Computed values

- Rh2WO6 in P4_2/mnm, (2 1 0) face: DFT-r2SCAN E_surf 1.57 J/m^2
- niobium phosphide in I4_1md, (1 1 4) face: DFT-PBEsol E_surf 2.66 J/m^2
- Th5Co2 in C2/c, (3 1 0) face, spin polarization neglected: DFT-r2SCAN E_surf 1.26 J/m^2
- Pd5InSe2 in I4/mmm, (0 0 1) face: DFT-r2SCAN E_surf 0.07 J/m^2
- Na2Au in I4/mcm, (1 0 1) face: DFT-r2SCAN E_surf 0.40 J/m^2
- Hf14ZrWO32 in P1, (0 1 0) face: DFT-r2SCAN E_surf 1.64 J/m^2
- Mn3Fe9Rh in P1, (0 1 -2) face: DFT-r2SCAN E_surf 2.42 J/m^2
- Cu8Mg4Ge4AsTe15 in Cm, (101) surface: DFT-r2SCAN E_surf 0.40 J/m^2